Within HSE06, hexagonal BaO3Pd (P6_3mc) (in the CaPdO3 lattice) is found to have an average nearest-neighbour interatomic distance of 2.133 angstrom and an average distance from the Ba site to its 3 nearest neighbors of 2.769 angstrom.
Within HSE06, orthorhombic Al3AsInPSb2 (I2_12_12_1) (in the InGa3AsPSb2 lattice) is found to have a calculated E_gap of 1.70 eV.
Within PBEsol, trigonal Hf5W4 (P-3m1) is found to have a D(E) averaged from about 0.2 eV below to about 0.2 eV above EF of 1.198 states/eV per atom.
Within LAK, rhombohedral CaO8Se2Tl2 (R-3m) (in the SrTl2Se2O8 lattice) is found to have a directional harmonic mean hole mass ⟨1/mh*⟩⁻¹ of 2.080 m_e.
tetragonal AsBOV (P4/nmm) was studied in PBEsol, where its formation enthalpy equals -0.33 eV atom⁻¹.
rhombohedral MoNbSe4 (R3m) (P = 4 GPa) was studied in r2SCAN+D3(BJ), where its average volume per atom equals 19.6 Å³/atom.
orthorhombic CuIr4Pd3 (Fmm2) was studied in BEEF-vdW, where its average volume per atom equals 14.7 Å³/atom.
rhombohedral Mg5SSe5Zn (R3) was studied in HSE06, where its calculated minimum vertical band gap equals 3.520 eV and its directional harmonic mean hole mass ⟨1/mh*⟩⁻¹ equals 0.553 m_e.
CsCu2P (I41/amd) (at 2 GPa) was studied in r2SCAN, where its electron band mass equals 0.38 m_e.
hexagonal Br3Np (P6_3/m) (biaxially strained by +0.8% in the (0001) plane) was studied in CHGNet 0.3.0 (machine-learned potential) (remark: doubtful: it relaxed to a cell whose proportions differ from the given one's by over 8%), where its E_strain equals 0.181 meV per atom and its mean in-plane stress (negative in compression) equals 0.103 GPa.
Within r2SCAN, tetragonal Ba2PbRuS6 (P4/mmm) (P = 1 GPa) is found to have an average volume per atom of 24.8 Å³/atom.
Within RPA@PBEsol, hexagonal Co3Ru (P-6m2) (remark: doubtful: it includes the strain energy of another functional's geometry) is found to have a formation enthalpy of 0.11 eV atom⁻¹.
Within PBEsol, monoclinic InN4Sc3 (C2/c) (biaxially strained by +1.5% in the (001) plane) is found to have a calculated E_gap of 0.90 eV.
Within PBEsol, monoclinic Ir3MoNi2 (C2/m) is found to have an average distance from the Ni site to its 12 nearest neighbors of 2.639 angstrom.
monoclinic La8Pt2S3Se2Te (C2/m) (biaxially strained by -0.75% in the (100) plane) was studied in MVS, where its calculated E_gap equals 0.00 eV.
orthorhombic Co3FeNi4 (Immm) was studied in EAM (force field) (remark: without LO-TO splitting), where its highest optical phonon frequency at Γ equals 316 cm-1.